* triclinic CdHgZn3Te5 (P1, No. 1), neutral Zn vacancy defect (Vac_Zn) (site 1 of 3), 30-atom supercell, elemental reference states: r²SCAN (remark: doubtful) formation energy 2.35 eV
* Mg2Cd4S5Se (Cm), Al substituting for Cd (site 2 of 4), 1 in 12: BEEF-vdW (remark: doubtful: it includes the strain energy of another functional's geometry) substitution energy 0.19 eV
* monoclinic ordered Cd0.5Hg0.5O (C2/m, No. 12): M06-SX theoretical band gap 2.20 eV
* monoclinic AuSnAs (C2, No. 5), (100)-oriented surface, film thickness 6.7 Å: HSE06 theoretical band gap 0.00 eV
* RuPtCoAl3 (P4mm): GGA-PBEsol lattice constant a 2.987 Å, lattice constant c 8.683 Å, density 9.348 g/cm³, mean distance to the nearest neighbour 2.524 Å, mean distance from Ru to its 14 nearest neighbours 2.722 Å
* cubic CoAlSi (F-43m, No. 216), substitutional Ir impurity at the Co site (Ir_Co), 1 out of 8: LDA substitution energy -0.32 eV
* trigonal Zr2C (P-3m1, No. 164): MS-PBEl density of states within about 0.4 eV of the Fermi level 0.765 states/eV per atom
* rhombohedral Zr3TaC2N2 (R-3m, No. 166), neutral C vacancy defect (Vac_C), 32-atom supercell, elemental reference states: SevenNet-0 (machine-learned potential) formation energy 1.51 eV
* rhombohedral Pb4SnS2Se3 (R-3m, No. 166): SevenNet-0 (machine-learned potential) shear modulus (Hill average) 20.15 GPa, Young's modulus (Hill average) 52.72 GPa, elastic constant C11 72.06 GPa, elastic constant C12 27.97 GPa, elastic constant C13 37.94 GPa, elastic constant C33 59.71 GPa
* tetragonal CsKMg2Sb2 (P4mm, No. 99), neutral Cu interstitial defect (Cu_i), 24 atoms per supercell: HSE06 theoretical widest gap near the Fermi level 0.905 eV, theoretical gap between filled and empty levels 0.183 eV, net spin moment of the cell 1 μB, largest spin moment on one atom 0.120 μB
* orthorhombic Y2PdAuAl4 (Amm2, No. 38), (010)-oriented surface, film thickness 6.5 Å: r²SCAN mean distance to the nearest neighbour 2.681 Å, distance between the film's outermost nuclei 4.516 Å, shortest distance between two atoms 2.555 Å
* tetragonal Ti12NiAl3 (P4/mmm, No. 123), substitutional Ge impurity at the Al site (Ge_Al) (site 2 of 2), 1 out of 6: GGA-PBEsol substitution energy -0.82 eV
* BiSO3F (P21/m), (010) surface, 14.2 Å film: GGA-PBEsol electron affinity 3.33 eV
* tetragonal NbSiSe (P4/nmm, No. 129), substitutional As impurity at the Si site (As_Si), 1 out of 8: r²SCAN+D3(BJ) lattice constant a 3.432 Å, lattice constant c 9.329 Å, mean distance from the doped site to its 8 nearest neighbours 2.564 Å, change in volume per atom 0.583 %
* monoclinic ZrS3 (P21/m, No. 11): HISS theoretical smallest direct gap 2.440 eV [lab value: smallest direct gap 2.57 eV (ZrSe3 type, single crystal, E perpendicular to b, optical absorption)]
* rhombohedral Te2Se (R3m, No. 160), two-dimensional crystal, number of layers: 2: r²SCAN+D4 hole mass (harmonic mean over directions) 0.745 m_e
* monoclinic Ba8Au2P (C2/m, No. 12): MACE-MPA-0 (machine-learned potential) lowest optical phonon at the zone centre (negative if imaginary) 25.93 cm⁻¹
* tetragonal CsBrF (I4/mmm, No. 139): LDA theoretical band gap 2.48 eV
* cubic VIr3 (Pm-3m, No. 221), substitutional Zr impurity at the vanadium site (Zr_V), 25% Zr doping: r²SCAN lattice constant a 3.849 Å, mean distance from the doped site to its 12 nearest neighbours 2.780 Å, change in volume per atom 3.129 %
* Cr2Fe5 (I4/mmm): GGA-PBEsol magnetic moment 1.43 μB/atom
* Ni2CuSn4 (R-3m), (10-11) surface, 7.1 Å film: r²SCAN work function 4.43 eV
* Cs2MoF6 (P-3m1), Ba substituting for Cs, 1 in 6: r²SCAN+D3(BJ) net spin moment of the cell 7 μB
* tetragonal Pd3Ge (I4/mcm, No. 140), substitutional Ag impurity at the Pd site (Ag_Pd) (13-fold site), 1 out of 24: r²SCAN lattice constant a 5.445 Å, lattice constant c 8.081 Å, mean distance from the doped site to its 13 nearest neighbours 2.841 Å, change in volume per atom 0.606 %
* tetragonal RhCu2In (I-4m2, No. 119), (100)-oriented surface, film thickness 5.8 Å: r²SCAN+SOC work function 4.48 eV